[DFT (r2SCAN)] monoclinic Sn5Ge3 (Cm), Cm ordering, 38% unlike pairs: near-Fermi-level density of states (DOS, window half-width ≈ 0.2 eV) = 0.092 states/eV per atom, energy difference ΔE with respect to the Cm arrangement having 75% dissimilar-atom pairs = 37.28 meV per atom
[DFT (PBE)] orthorhombic In3AlN3Sb (Pmm2), [100]–[001] shear strain: +2.4%: near-Fermi-level density of states (DOS, window half-width ≈ 0.2 eV) = 0.155 states/eV per atom
[SCAN] Au2MgInSn (P-6m2): near-Fermi-level density of states (DOS, window half-width ≈ 0.2 eV) = 0.333 states/eV per atom
[DFT (LDA)] Ga2InN3 (P-3m1), on the lattice of Sc2InN3 (remark: doubtful): near-Fermi-level density of states (DOS, window half-width ≈ 0.2 eV) = 0.076 states/eV per atom
[DFT (PBE)] trigonal GaTaCGe (P3m1), same cell size and shape as GaVCGe: near-Fermi-level density of states (DOS, window half-width ≈ 0.2 eV) = 0.417 states/eV per atom
[DFT (LDA)] tetragonal AuGaSe2 (I-42m): near-Fermi-level density of states (DOS, window half-width ≈ 0.2 eV) = 0.181 states/eV per atom
[PBE+U] triclinic CuHfF6 (P-1), [100]–[010] shear strain: +1.5%: near-Fermi-level density of states (DOS, window half-width ≈ 0.2 eV) = 0.551 states/eV per atom
[DFT (PBEsol)] TiMo2 (I4/mmm): near-Fermi-level density of states (DOS, window half-width ≈ 0.2 eV) = 0.814 states/eV per atom